DFT results

## Pd3AuSn6 (R-3m, no. 166)
r²SCAN+rVV10 results
electronic DOS in a window of about ±0.2 eV centered on the Fermi energy: 0.314 states/eV per atom